Calculated properties

compound; space group; case; method; result
La2ZrS5; Pnma, No. 62; electrons in the conduction band; r2SCAN+SOC; "S (900 K, doping 1e+18 cm⁻³) -622 μV K⁻¹; S (900 K, doping 1e+19 cm⁻³) -424 μV K⁻¹; S (900 K, doping 1e+20 cm⁻³) -233 μV K⁻¹; S (900 K, doping 1e+21 cm⁻³) -84 μV K⁻¹"
Zr4GaN2; Cmcm; Zr 3d core level, reference: zirconium, in space group 194; r²SCAN; "E_B referred to the Fermi level 179.14 eV; core-level ΔE_b 0.34 eV; ΔBE (initial-state contribution) 0.16 eV; final-state relaxation component of ΔBE 0.19 eV"